ScIn2N3 (P-3m1); r2SCAN+D3(BJ)-ATM; energy of formation: -0.73 eV per atom
Co2HfSiGe (Cmcm); HSE; energy of formation: -0.44 eV per atom
Ga7P3As4 (R3m); AM05 (remark: doubtful: it includes the strain energy of another functional's geometry); energy of formation: -0.35 eV per atom
NaLi3B4C4 (P-6m2); WC (remark: doubtful: it includes the strain energy of another functional's geometry); energy of formation: -0.26 eV per atom
MgTl2SiTe4 (I-42m); r2SCAN+SOC (remark: doubtful: it includes the strain energy of another functional's geometry); energy of formation: -0.45 eV per atom
Fe2Co5PtNi4 (P-1); HSE (remark: doubtful: it includes the strain energy of another functional's geometry); energy of formation: -0.20 eV per atom
rubidium zinc iodide RbZnI3 (C2/m); HSE; energy of formation: -1.19 eV per atom
MoGaO4 (I41md); HSE (remark: doubtful: it includes the strain energy of another functional's geometry); energy of formation: -1.91 eV per atom
Cu3AgSi2S2Se4 (P1); GGA-PBEsol; energy of formation: -0.31 eV per atom
CaH4SeO6 (C2/c); AM05 (remark: doubtful: it includes the strain energy of another functional's geometry); energy of formation: -1.37 eV per atom [observed: formation enthalpy = -407.9 kcal/mol (298 K)]
potassium plutonium chloride K2PuCl6 (C2/m); r²SCAN (remark: doubtful: the run may have ended in a false, metastable or unconverged electronic or spin state); energy of formation: -2.19 eV per atom
Sc-Ru-Al compound Sc2Ru3Al (Cmmm); vdW-DF3-opt2; energy of formation: -0.57 eV per atom
LaAlO3 (Imma); MACE-MPA-0 (machine-learned potential); energy of formation: -3.47 eV per atom [observed: La2Al2O6 (R-3c): formation enthalpy = -3588 kJ/mol (298 K)]
HfZrO4 (HZO) (P4/nbm); HSE; energy of formation: -3.57 eV per atom
Bi4Ta2O11 (P-1); r2SCAN+D3(BJ); energy of formation: -2.13 eV per atom
Sr-Cu-Bi compound SrCuBi (P6_3/mmc); HSE (remark: doubtful: it includes the strain energy of another functional's geometry); energy of formation: -0.69 eV per atom